Calculated properties

When Hf4FeNi [#123] is calculated with DFT (r2SCAN), the density of electronic states g(E) within roughly 0.2 eV on either side of the Fermi level is 0.946 states/eV per atom.

We ran WC on Be2Cd3STe4 [#44] and found that its calculated band gap is 0.83 eV.

When YPt2Al3 [#191] is calculated with vdW-DF3-opt2 (remark: without LO-TO splitting), the highest phonon wavenumber at q = 0 (without LO–TO splitting) is 463 cm-1.

We ran DFT-PBEsol on ordered AgInTe0.5Se1.5 [#5] and found that its G_Hill is 14.30 GPa, its Hill-averaged Young's modulus is 39.23 GPa, its Poisson's ratio from the Hill-averaged bulk and shear moduli is 0.372, its polycrystalline P-wave velocity is 3.455 km/s, its polycrystalline transverse sound velocity is 1.561 km/s and its elastic-constant Debye temperature T_D is 171.3 K.

When Ti5Au [Cmmm] is calculated with DFT (r2SCAN), the lowest optical phonon frequency at Γ (imaginary shown as negative) is 96.43 cm-1.

When cadmium(II) chloride [#136] is calculated with DFT-PBEsol, the lowest optical phonon frequency at Γ (imaginary shown as negative) is -31.59 cm-1.

When SrCu2In2 [#139] is calculated with BLYP, the average volume per atom is 24.2 Å^3/atom.

We ran PBE0-1/3 on ordered AlP0.75Sb0.25 [#156] and found that its calculated band gap is 2.02 eV.

When YTaAs [#139] (ε_biax = +1.5% in the (001) plane) is calculated with optB88-vdW, the average volume per atom is 20.9 Å^3/atom.

When TaZnNi [#194] is calculated with DFT (r2SCAN), the electron-phonon resistivity at 300 K is 32.8 micro-ohm cm.

We ran hybrid DFT (HSE06) on ordered Pb2Si0.5Ge2.5 [#8] and found that its density of electronic states g(E) within roughly 0.2 eV on either side of the Fermi level is 0.072 states/eV per atom.

We ran hybrid DFT (HSE06) on ZnTiPt6 [#123] and found that its lowest optical phonon frequency at Γ (imaginary shown as negative) is 86.50 cm-1.

When Hg3SSe2 [#15] is calculated with CAM-B3LYP (remark: doubtful: it relaxed to a cell whose proportions differ from the given one's by over 8%), the average volume per atom is 33.3 Å^3/atom.

We ran DFT-PBEsol on CsScSeTe [#160] (remark: without LO-TO splitting) and found that its highest phonon wavenumber at q = 0 (without LO–TO splitting) is 250 cm-1.

We ran PET-MAD-S 1.6 (machine-learned potential) on ordered CuZn0.5Cd0.5VO4 [#12] and found that its average volume per atom is 11.7 Å^3/atom.

We ran DFT (r2SCAN) on BiTeSe [C2/m] and found that its ΔH_f is -0.27 eV/atom.

We ran DFT (r2SCAN) on ordered Cd0.25Hg0.75Te [#38] ([001], [100] shear strain component = +1.8%) (remark: without LO-TO splitting) and found that its highest phonon wavenumber at q = 0 (without LO–TO splitting) is 141 cm-1.

We ran r2SCAN+SOC on Zr2InMg [#123] and found that its average volume per atom is 22.2 Å^3/atom.

When Ba2NiCu [#38] is calculated with DFT-PBEsol, the density of electronic states g(E) within roughly 0.2 eV on either side of the Fermi level is 0.838 states/eV per atom, the average Fermi velocity is 3.162 10⁵ m/s, the G_Hill is 10.20 GPa, the Hill-averaged Young's modulus is 25.63 GPa, the unscreened plasma energy averaged over polarisation directions is 3.285 eV and the (ρλ)_avg over directions is 18.68 10⁻¹⁶ Ω m².

We ran hybrid DFT (HSE06) on TiNi2Cu [#119] (remark: doubtful: it includes the strain energy of another functional's geometry) and found that its ΔH_f is -0.29 eV/atom.

When HfAuAgZn [F-43m] (on the lattice of HfAuCuZn) is calculated with hybrid DFT (HSE06), the calculated band gap is 0.00 eV.

When MoPtAl2 [#123] ((001) plane strained biaxially by -3%, remaining dimensions unchanged) is calculated with rev-vdW-DF2, the density of electronic states g(E) within roughly 0.2 eV on either side of the Fermi level is 0.667 states/eV per atom, the average Fermi velocity is 3.551 10⁵ m/s, the elastic strain energy is 36.14 meV per atom and the average in-plane normal stress (+ tensile, − compressive) is -13.97 GPa.

When CaAlGaPo4 [#23] is calculated with PET-MAD-S 1.6+D3(BJ) (machine-learned potential), the G_Hill is 14.05 GPa, the Hill-averaged Young's modulus is 35.97 GPa, the Poisson's ratio from the Hill-averaged bulk and shear moduli is 0.280, the polycrystalline P-wave velocity is 2.568 km/s, the polycrystalline transverse sound velocity is 1.419 km/s and the elastic-constant Debye temperature T_D is 146.7 K.

We ran hybrid DFT (HSE06) on Sc2YAl2N5 [#160] (ε_biax = +1.5% in the (0001) plane) (remark: without LO-TO splitting) and found that its highest phonon wavenumber at q = 0 (without LO–TO splitting) is 717 cm-1.